{"formula": "platinum diselenide", "case": "ultrathin sheet, uniaxial strain of +2.4% in the sheet plane, transverse to the shortest primitive vector, no Poisson relaxation", "xc": "hybrid DFT (HSE06)", "calculated band gap [eV]": 1.92}
{"formula": "AgLi3H8N4", "sg": "I-4", "case": "(001) biaxial strain, ε = -3%", "xc": "DFT (PBEsol)", "calculated band gap [eV]": 1.79}